DFT results

| Compound | System | Theory | Rise of the Al (at 9 fs) [Å] | Rise of the Al (at 19.08 fs) [Å] | Rise of the Al (at 29.83 fs) [Å] | Rise of the Al (at 41.45 fs) [Å] | Rise of the Al (at 51.93 fs) [Å] | Rise of the Al (at 65.77 fs) [Å] |
|---|---|---|---|---|---|---|---|---|
| initially bare Al(100), then modified (added F: 0.8 per nm²) | recoil ejection of Al from the surface, kick along the outward normal to the Al atom, which has 8 Al-Al and 1 Al-F bonds to the surface and lies 1.16 Å below the highest atom, 1.27 nm² cell at 0 K, one trajectory after a recoil of 4.996 eV | r2SCAN molecular dynamics | 0.52 | 1.05 | 1.56 | 2.07 | 2.50 | 3.01 |